When an atomically thin sheet of AlAs2Br2Nb (ε_biax = +0.8% in plane) is calculated with HSE06@PBE, the computed smallest direct gap is 1.505 eV.
We ran GGA-PBE on an atomically thin sheet of HfS2Se2Zr and found that its ionization energy is 5.88 eV.